Calculated properties

compound  space group  theory  ΔHf [eV per atom]
rhombohedral Ru2Co5  R-3m  PET-OMat-S (machine-learned potential)  0.14